First-principles data

DFT (PBEsol) run on W4GaTe4Se4 (space group F-43m) finished: calculated band-gap energy = 0.00 eV
DFT (PBEsol) run on In2Ga2SeTe3 (space group R3m), biaxially strained by -3.6% in the (0001) plane finished: cell volume per atom = 24.8 Å³ per atom
SCAN run on NbRuAl (space group Amm2) finished: electronic DOS in a window of about ±0.4 eV centered on the Fermi energy = 0.823 states/eV per atom
r2SCAN+rVV10 run on Ga2B2N3As (space group P3m1), at 4 GPa finished: reflectance R at λ = 589 nm = 68.78 %, real part of the complex refractive index at 589 nm = 0.874, 589 nm extinction coefficient = 2.773, real part of the complex refractive index at 193 nm = 1.339, 193 nm extinction coefficient = 1.815
DFT-LDA run on ZrTaNi2Si4 (space group P4mm) finished: magnetic moment = 0.00 μB per atom
DFT (PBEsol) run on Au3Cu2 (space group R-3m), lattice fixed to that of Pd3Cu2 finished: calculated band-gap energy = 0.00 eV
HSE06 hybrid DFT run on YPt2Al (space group P63/mmc) finished: cell volume per atom = 18.6 Å³ per atom
DFT-LDA run on cubic NpPd3 finished: magnetic moment = 0.00 μB per atom